transition-state theory on r2SCAN+rVV10 run on a-Si3N4 surface bearing 4.3 NH2 groups and 4.3 NH groups per nm², reaction N-H* + Mo(NMe2)4 → N-Mo(NMe2)3* + HNMe2 (Mo(NMe2)4 = tetrakis(dimethylamido)molybdenum) at a full inhibitor layer of acetic acid (bound by AcOH + NH2* → C2H3O2* + NH3; 4.3 per nm²), less one molecule per cell,, 1.16 nm² cell, gas at 10 Pa (remark: not checked against measurements; its edge-sharing tetrahedra may be unusually reactive; its electronic state is in doubt; one patch of a glass that a learned potential made; the slab has a lower form; with estimated vibrations) finished: log10 k_r (reverse reaction, k_r in s⁻¹) at 250 °C = 0.0
transition-state theory on rev-vdW-DF2//r2SCAN+rVV10 run on Ru(0001) (clean surface), reaction RuO4 → RuO3* + O* at a full inhibitor layer of iodoethane (bound by EtI → C2H4* + I* + ½ H2; 2.5 per nm²), 1.57 nm² cell, gas at 10 Pa (remark: not checked against measurements; from a constrained structure, not a true saddle; the inhibitors move aside, over an unknown barrier; with estimated vibrations) finished: log10 k_r (reverse reaction, k_r in s⁻¹) at 250 °C = 9.5, log10 of the reactive sticking coefficient at 250 °C = 0.0
transition-state theory on rev-vdW-DF2//r2SCAN+rVV10 run on amorphous Al2O3 with 7.2 OH per nm², reaction O-H* + Ru(EtCp)2 → O-Ru(EtCp)* + EtCpH (Ru(EtCp)2 = bis(ethylcyclopentadienyl)ruthenium), 1.11 nm² cell, gas at 10 Pa (remark: this method missed its lab check on sticking probabilities; one patch of a glass that a learned potential made; the slab has a lower form) finished: log10 k_r (reverse reaction, k_r in s⁻¹) at 250 °C = 8.8, log10 of the reactive sticking coefficient at 250 °C = -16.1
transition-state theory on rev-vdW-DF2//r2SCAN+rVV10 run on W(110) (clean surface), reaction Hf(NMe2)4 → C8H23HfN4* + H* (by C-H scission; Hf(NMe2)4 = tetrakis(dimethylamido)hafnium) at a full inhibitor layer of hexamethyldisilazane (bound by SiMe3(NHSiMe3) → Si2C6H18N* + ½ H2; 2.0 per nm²), less one molecule per cell,, 1.48 nm² cell, gas at 10 Pa (remark: not checked against measurements; other bonds change too; with estimated vibrations) finished: log10 k_r (reverse reaction, k_r in s⁻¹) at 250 °C = 1.7, log10 of the reactive sticking coefficient at 250 °C = -2.2
transition-state theory on rev-vdW-DF2//r2SCAN+rVV10 run on clean TiN(100), reaction RuO4 → RuO3* + O* at a full inhibitor layer of butanal (bound by butanal → C4H7O* + ½ H2; 5.6 per nm²), 1.78 nm² cell, gas at 10 Pa (remark: not checked against measurements; a higher saddle may lie on the way; each molecule is taken to wait as the bound ion; from a constrained structure, not a true saddle; its electronic state is in doubt; other bonds change too; the inhibitors move aside, over an unknown barrier; the top may be a constrained point on the way into the layer; with estimated vibrations) finished: log10 k_r (reverse reaction, k_r in s⁻¹) at 250 °C = -44.0
transition-state theory on r2SCAN+rVV10 run on amorphous SiO2 with 4.1 F per nm², reaction RuO4 → RuO4 (which only trades O with the surface, and is left with no bond to it), 1.45 nm² cell, gas at 10 Pa (remark: this method missed its lab check on sticking probabilities; a product has no bond to the surface, and might desorb; one patch of a glass that a learned potential made; other bonds change too; the slab has a lower form; with estimated vibrations) finished: log10 k_r (reverse reaction, k_r in s⁻¹) at 250 °C = -8.0
transition-state theory on r2SCAN+rVV10 run on Mo(110) (clean surface), reaction Mo(CO)6 → Mo(CO)5* + CO* at a full inhibitor layer of butanethiol (bound by BuSH → C4H9S* + ½ H2; 5.9 per nm²), less one molecule per cell,, 1.54 nm² cell, gas at 10 Pa (remark: not checked against measurements; a higher saddle may lie on the way; from a constrained structure, not a true saddle; the inhibitors move aside, over an unknown barrier; with estimated vibrations) finished: log10 k_r (reverse reaction, k_r in s⁻¹) at 250 °C = 11.4, log10 of forward reaction events per site per second at 250 °C, disregarding the reverse reaction = 4.2
transition-state theory on optB88-vdW//r2SCAN+rVV10 run on non-crystalline HfO2 with an areal fluorine density of 6.7 atoms nm⁻², reaction MoF6 → MoF5* + F* (with one of the surface's O pulled off it and onto the Mo in the product's settled form), 1.19 nm² cell, gas at 10 Pa (remark: r2SCAN+rVV10 missed its lab check on sticking probabilities; one patch of a glass that a learned potential made; the slab has a lower form) finished: log10 k_r (reverse reaction, k_r in s⁻¹) at 250 °C = 3.6
transition-state theory on r2SCAN+rVV10 run on Cu(111) (clean surface), reaction Hf(MeCp)2Me(OMe) → Hf(MeCp)2(OMe)* + Me* (Hf(MeCp)2Me(OMe) = methoxo(methyl)bis(methylcyclopentadienyl)hafnium) at a full inhibitor layer of butylphosphonic acid (bound by BuPO3H2 → PC4H10O3* + ½ H2; 5.4 per nm²), 1.48 nm² cell, gas at 10 Pa (remark: not checked against measurements; a product has no bond to the surface, and might desorb; a surface atom is drawn up, over an unknown barrier; from a constrained structure, not a true saddle; the inhibitors move aside, over an unknown barrier; the top may be a constrained point on the way into the layer; with estimated vibrations) finished: log10 k_r (reverse reaction, k_r in s⁻¹) at 250 °C = 8.7